- α-cristobalite SiO2(101) with 4.9 Q³ silanols/nm², C atom (in C2H7O3Si; bonded to 3 H and Si; one of 2 alike) of the adsorbed product of the step O-SiHMe2* + O3 → O-SiMe2(OOOH)* (earlier: SiH2Me2 binds at O-H and loses H as H2), coverage 0.61 per nm²: r²SCAN ΔSCF on r²SCAN+rVV10 geometries (remark: its lab check passed, but had no case like this; the product may have lower forms) binding energy E_b of the carbon 1s level with respect to the vacuum level of the surface without adsorbates (calibrated to one measured line) 289.72 eV
- hydroxyl-covered m-HfO2(-111) with terminal OH at 2.3/nm², bridging OH at 2.3/nm² and H2O at 2.3/nm², C atom (bonded to 3 H and Si; one of 3 alike) of intact adsorbed SiMe3Cl, coverage 0.76 per nm²: PBEsol ΔSCF on r²SCAN+rVV10 geometries (remark: its lab check passed, but had no case like this) binding energy E_b of the carbon 1s level with respect to the vacuum level of the surface without adsorbates (calibrated to one measured line) 289.72 eV
- adsorbate-free Ta(110), C atom (in C6H18N3Si; bonded to 3 H and N; 3.9 Å above the adsorbate-free surface's top heavy atom) of reacted SiH(NMe2)3 (split into C6H18N3Si (on Ta) and H (on Ta)), coverage 0.81 per nm²: PBEsol ΔSCF on r²SCAN+rVV10 geometries (remark: its lab check passed, but had no case like this; other products may be lower) C 1s core-level binding energy (CLBE, Fermi-level reference, aligned to one measured peak) 285.62 eV
- adsorbate-free Mo(110), C atom (bonded to N and 3 C; one of 2 alike) of intact adsorbed Mo(NtBu)2(NMe2)2, coverage 0.65 per nm²: PBEsol ΔSCF on r²SCAN+rVV10 geometries (remark: its lab check passed, but had no case like this; at best metastable, as a reacted form is lower) C 1s core-level binding energy (CLBE, Fermi-level reference, aligned to one measured peak) 286.11 eV
- bare W(110), C atom (bonded to 2 O and C, and to W of the surface) of intact adsorbed CF3COOH, coverage 0.88 per nm²: PBEsol ΔSCF on r²SCAN+rVV10 geometries (remark: its lab check passed, but had no case like this) C 1s core-level binding energy (CLBE, Fermi-level reference, aligned to one measured peak) 286.94 eV
- OH-terminated amorphous InGaZnO4 (6.9 OH nm⁻²), C atom (in C8H23N2Si; bonded to 2 H, N and C; one of 4 alike) of reacted SiH2(NEt2)2 (turned into C8H23N2Si (with H from the slab, on Ga and O)), coverage 0.43 per nm²: PBEsol ΔSCF on r²SCAN+rVV10 geometries (remark: its lab check passed, but had no case like this; one small patch, and a learned potential made the glass; the surface is metastable, as it has a lower form; other products may be lower) binding energy E_b of the carbon 1s level with respect to the vacuum level of the surface without adsorbates (calibrated to one measured line) 290.73 eV
- bare, unpassivated (10-10) AlN, C atom (in C2H6N; bonded to 3 H and N; C-N 1.46 Å) of reacted Sn(NMe2)4 (split into C4H12N2Sn (on Al and N), C2H6N (on Al and N) and C2H6N (on Al)), coverage 0.59 per nm²: HSE06 ΔSCF on r²SCAN+rVV10 geometries (remark: its lab check passed, but had no case like this; other products may be lower) binding energy E_b of the carbon 1s level with respect to the vacuum level of the surface without adsorbates (calibrated to one measured line) 290.07 eV
- adsorbate-free Co(0001), C atom (bonded to O and 2 C, and to Co of the surface) of intact adsorbed acetone, coverage 1.19 per nm²: PBEsol ΔSCF on r²SCAN+rVV10 geometries C 1s core-level binding energy (CLBE, Fermi-level reference, aligned to one measured peak) 285.24 eV
- clean anatase TiO2(101), C atom (bonded to 3 H and Si; one of 2 alike) of intact adsorbed SiMe2(NMe2)2, coverage 0.86 per nm²: r²SCAN ΔSCF on r²SCAN+rVV10 geometries (remark: its lab check passed, but had no case like this) binding energy E_b of the carbon 1s level with respect to the vacuum level of the surface without adsorbates (calibrated to one measured line) 289.81 eV
- buckled-dimer Si0.5Ge0.5(100)p(2×2) surface without adsorbates, C atom (bonded to 2 H and C, and to Ge of the surface) of intact adsorbed C2H4, coverage 0.82 per nm²: r²SCAN ΔSCF on r²SCAN+rVV10 geometries (remark: one random arrangement of the alloy) binding energy E_b of the carbon 1s level with respect to the vacuum level of the surface without adsorbates (calibrated to one measured line) 288.78 eV
- clean (010) surface of β-Ga2O3, C atom (bonded to O and Mo, and to O of the surface) of intact adsorbed Mo(CO)6, coverage 0.73 per nm²: PBEsol ΔSCF on r²SCAN+rVV10 geometries (remark: its lab check passed, but had no case like this; the surface is metastable, as it has a lower form; less sure, as electrons probably drifted into a level that the hole pulls down) binding energy E_b of the carbon 1s level with respect to the vacuum level of the surface without adsorbates (calibrated to one measured line) 293.78 eV
- bare zinc-blende ZnS(110), C atom (bonded to 3 H and Si; one of 3 alike) of intact adsorbed SiMe3(NMe2), coverage 0.82 per nm²: PBEsol ΔSCF on r²SCAN+rVV10 geometries (remark: its lab check passed, but had no case like this) binding energy E_b of the carbon 1s level with respect to the vacuum level of the surface without adsorbates (calibrated to one measured line) 289.78 eV
- 4H-SiC(0001), with one OH on each top Si atom, C atom (bonded to 3 H and Al; one of 3 alike) of intact adsorbed AlMe3, coverage 1.02 per nm²: HSE06 ΔSCF on r²SCAN+rVV10 geometries (remark: its lab check passed, but had no case like this; an idealized termination) binding energy E_b of the carbon 1s level with respect to the vacuum level of the surface without adsorbates (calibrated to one measured line) 287.62 eV, carbon 1s core-electron binding energy shift (ΔCEBE) from the same level in the substrate -0.23 eV
- adsorbate-free Ir(111), C atom (bonded to N and 3 C) of intact adsorbed Ta(NtBu)(NEt2)3, coverage 0.63 per nm²: RPBE ΔSCF on r²SCAN+rVV10 geometries (remark: its lab check passed, but had no case like this) C 1s core-level binding energy (CLBE, Fermi-level reference, aligned to one measured peak) 285.79 eV
- adsorbate-free Ru(0001), C atom (in C14H18Ru; bonded to H and 2 C, and to Ru of the surface; C-C 1.44 Å, C-surface Ru 2.26 Å; one of 2 alike) of reacted Ru(EtCp)2 (rearranged), coverage 0.99 per nm²: PBEsol ΔSCF on r²SCAN+rVV10 geometries (remark: its lab check passed, but had no case like this; other products may be lower) C 1s core-level binding energy (CLBE, Fermi-level reference, aligned to one measured peak) 284.23 eV
- dimerized Ge(100) (2×1) with a monolayer of H, one on each dimer atom, C atom (in C2H6In; bonded to 3 H and In; one of 2 alike) of reacted InMe3 (split into C2H6In (on Ge) and CH3 (on Ge)), coverage 0.78 per nm²: HSE06 ΔSCF on r²SCAN+rVV10 geometries (remark: its lab check passed, but had no case like this; other products may be lower) binding energy E_b of the carbon 1s level with respect to the vacuum level of the surface without adsorbates (calibrated to one measured line) 288.45 eV
- hydroxylated w-ZnO(0001) with a bridging OH coverage of 5.6 nm⁻², C atom (in C6H16NSi; bonded to 3 H and C; one of 4 alike) of reacted SiH3(NiPr2) (split into C6H16NSi (on O) and H (on Zn)), coverage 0.92 per nm²: HSE06 ΔSCF on r²SCAN+rVV10 geometries (remark: its lab check passed, but had no case like this; the slab has an unscreened polarization field; the slab's own field lowers the top's lines by roughly 0.2 eV against the substrate's; other products may be lower) binding energy E_b of the carbon 1s level with respect to the vacuum level of the surface without adsorbates (calibrated to one measured line) 288.45 eV
- bare TiN(100), C atom (in C4H12NSi; bonded to 3 H and C; one of 2 alike) of the adsorbed product of the step SiH2(NEt2)2 → SiH2(NEt2)* + NEt2*, coverage 0.86 per nm²: RPBE ΔSCF on r²SCAN+rVV10 geometries (remark: its lab check passed, but had no case like this; the program warned about the relaxation's electronic state; the product may have lower forms; the hole is probably overscreened in this small cell) C 1s core-level binding energy (CLBE, Fermi-level reference, aligned to one measured peak) 286.15 eV
- hydroxylated (-111) surface of monoclinic ZrO2 with 4.5 bridging OH groups per nm², C atom (bonded to 2 H and 2 C) of intact adsorbed EtCOOH, coverage 0.75 per nm²: HSE06 ΔSCF on r²SCAN+rVV10 geometries (remark: its lab check passed, but had no case like this; at best metastable, as a reacted form is lower; a bond of the surface opens) binding energy E_b of the carbon 1s level with respect to the vacuum level of the surface without adsorbates (calibrated to one measured line) 290.29 eV
- β-Si3N4 (0001) covered by 6.0 F and 6.0 NH per square nanometre, C atom (bonded to 3 H and O; one of 4 alike) of intact adsorbed Hf(OMe)4, coverage 0.67 per nm²: HSE06 ΔSCF on r²SCAN+rVV10 geometries (remark: its lab check passed, but had no case like this; at best metastable, as a reacted form is lower) binding energy E_b of the carbon 1s level with respect to the vacuum level of the surface without adsorbates (calibrated to one measured line) 291.31 eV
- bare diamond(100), with symmetric dimers (2×1), C atom (in C2H3O2; bonded to 2 O and C, and to C of the surface) of reacted acetic acid (split into C2H3O2 (on C) and H (on C)), coverage 0.99 per nm²: PBEsol ΔSCF on r²SCAN+rVV10 geometries (remark: other products may be lower) binding energy E_b of the carbon 1s level with respect to the vacuum level of the surface without adsorbates (calibrated to one measured line) 293.18 eV, carbon 1s core-electron binding energy shift (ΔCEBE) from the same level in the substrate 2.12 eV
- clean (001) face of TiSi2 in the C54 structure, C atom (bonded to 3 H and N; C-N 1.45 Å; one of 4 alike) of intact adsorbed Sn(NMe2)4, coverage 0.64 per nm²: r²SCAN ΔSCF on r²SCAN+rVV10 geometries (remark: its lab check passed, but had no case like this; the thin slab distorts; the surface is metastable, as it has a lower form; partly dissociated, with a bond stretched by over 18%; at best metastable, as a reacted form is lower; the hole is probably overscreened in this small cell; a charge-transfer final state, so the main line may lie higher) C 1s core-level binding energy (CLBE, Fermi-level reference, aligned to one measured peak) 285.82 eV
- dimerized Si(100) (2×1) with a monolayer of Br, one on each dimer atom, C atom (in CH3; bonded to 3 H, and to Si of the surface) of reacted InMe3 (split into C2H6BrIn (with Br from the slab, with no bond to the surface) and CH3 (on Si)), coverage 0.85 per nm²: HSE06 ΔSCF on r²SCAN+rVV10 geometries (remark: its lab check passed, but had no case like this; other products may be lower) binding energy E_b of the carbon 1s level with respect to the vacuum level of the surface without adsorbates (calibrated to one measured line) 288.57 eV
- bare Pt(111), C atom (in CH3; bonded to 3 H, and to Pt of the surface; one of 2 alike) of reacted GaMe3 (split into CH3Ga (on Pt) and 2 × CH3 (on Pt)), coverage 0.94 per nm²: RPBE ΔSCF on r²SCAN+rVV10 geometries (remark: its lab check passed, but had no case like this; other products may be lower) C 1s core-level binding energy (CLBE, Fermi-level reference, aligned to one measured peak) 283.06 eV
- hydroxylated α-Al2O3(0001) surface with 15.3 bridging OH groups per nm², C atom (in C9H24N3Zr; bonded to 3 H and N; one of 3 alike) of the adsorbed product of the step O-H* + Zr(NEtMe)4 → O-Zr(NEtMe)3* + HNEtMe, coverage 0.73 per nm²: r²SCAN ΔSCF on r²SCAN+rVV10 geometries (remark: its lab check passed, but had no case like this; the product may have lower forms) binding energy E_b of the carbon 1s level with respect to the vacuum level of the surface without adsorbates (calibrated to one measured line) 289.35 eV
- bare, unpassivated (100) MgO, C atom (bonded to N and 3 C; one of 2 alike) of intact adsorbed W(NtBu)2(NMe2)2, coverage 0.57 per nm²: r²SCAN ΔSCF on r²SCAN+rVV10 geometries (remark: its lab check passed, but had no case like this) binding energy E_b of the carbon 1s level with respect to the vacuum level of the surface without adsorbates (calibrated to one measured line) 290.72 eV
- bare GaAs(110), C atom (bonded to H and 2 C; C-C 1.38 to 1.43 Å) of intact adsorbed Pt(MeCp)Me3, coverage 0.74 per nm²: HSE06 ΔSCF on r²SCAN+rVV10 geometries (remark: its lab check passed, but had no case like this; partly dissociated, with a bond stretched by over 18%) binding energy E_b of the carbon 1s level with respect to the vacuum level of the surface without adsorbates (calibrated to one measured line) 289.12 eV
- Ti3AlC(001)/a-HfO2/Ti3AlC(001) MIM structure, C atom (bonded to 5 Ti at 2.04 to 2.10 Å; 2.1 Å from the defect's centre; 1.9 Å into the electrode from the electrode's outer plane) at a Ti vacancy (in the electrode's outer plane) in a stack: r²SCAN ΔSCF (remark: atoms' shifts narrowly missed their lab check; one small model of the interface; the stack's own moments are left out) C 1s XPS peak position in binding energy (E_F = 0, calibrated to one measured peak) 281.74 eV, C 1s core-level shift relative to the mean binding energy inside the defect-free electrode -0.36 eV
- bare, unpassivated (110) RuAl, C atom (bonded to O and Co, and to 2 Ru and Al of the surface; one of 2 alike) of intact adsorbed dicobalt hexacarbonyl tert-butylacetylene, coverage 1.00 per nm²: RPBE ΔSCF on r²SCAN+rVV10 geometries (remark: its lab check passed, but had no case like this; partly dissociated, with a bond stretched by over 18%; at best metastable, as a reacted form is lower) C 1s core-level binding energy (CLBE, Fermi-level reference, aligned to one measured peak) 285.34 eV
- bare In0.5Ga0.5As(110), C atom (bonded to 3 H and Si; one of 3 alike) of intact adsorbed SiMe3(NMe2), coverage 0.69 per nm²: HSE06 ΔSCF on r²SCAN+rVV10 geometries (remark: its lab check passed, but had no case like this; the alloy is an ordered stand-in) binding energy E_b of the carbon 1s level with respect to the vacuum level of the surface without adsorbates (calibrated to one measured line) 289.48 eV